cubic Y2O3 (Ia-3), Cl on O's site, charge -1, spin 1, about C1 symmetry, nucleus: Y with 5 O at 2.17 to 2.38 Å and 1 Cl at 2.64 Å, 3.96 Å from the atom with the most spin by HSE (remark: hardly checked against measurements for such a metal; the orbital term is left out, and may be large; the isotropic part lacks core polarization) => smallest-magnitude principal component of A(⁸⁹Y) -34.2 MHz, ⁸⁹Y hyperfine A-tensor eigenvalue of second-largest magnitude -34.5 MHz, ⁸⁹Y principal hyperfine coupling constant (largest in magnitude) -40.0 MHz